Sr2Ca2SbBiO (space group I4mm), +2% [001] uniaxial strain, lateral dimensions fixed by PBEsol → ΔE vs. the undeformed cell 2.560 meV atom⁻¹, uniaxial normal stress (compression negative) 1.429 GPa
InAlN2 (space group P3m1), -0.75% uniaxial strain parallel to [0001] by PBEsol → average volume per atom 12.8 Å3/atom
CdHgSe2 (space group Cm), -1.5% equibiaxial strain in (001) by r2SCAN → average volume per atom 28.9 Å3/atom
WTiMoS6 (space group P3m1) by r2SCAN+D3(BJ) → average volume per atom 18.2 Å3/atom
HgSnCl6 (space group R-3) by r2SCAN+D3(BJ) → calculated minimum direct band gap 1.977 eV
RaBa2Se3 (space group P-3m1) by DD-r2SCANH → calculated band gap 3.58 eV
SnGeO4 (space group I41md) by SCAN+rVV10 → calculated band gap 1.78 eV
SrAg5Cd (space group I-4m2), at the lattice parameters of SrAg5In by r2SCAN → resistivity ρ at 300 K 12.0 uOhm cm
TiRhNiCu (space group Pmmm) by HSE06 → average volume per atom 12.6 Å3/atom
epsilon-FeSi-type nickel monosilicide, -2.4% uniaxial strain parallel to [111] by PBEsol → softest optical mode frequency at q = 0 (negative if unstable) 115.7 cm^-1
Rb2Cu2HfS4 (space group C222), -1.5% uniaxial strain along [001] by HSE06 → calculated band gap 3.31 eV
RbCs2TeF (space group P4/mmm) by PBEsol → calculated band gap 1.89 eV